Computed values

We ran ωB97M-V/SMD//B3LYP-D4 on the first transition state in the aqueous cleavage of the Si-O bond of Si(OH)3-OAl(OH)3⁻ (a cluster model of a silicate of Al) by HF with H3O⁺ (3 further explicit waters, etchant at 1 mol/L, its parts already together, associative path; at this point: Si-F forms) and found that its Wiberg bond order (WBO) of the forming silicon–fluorine bond is 0.28.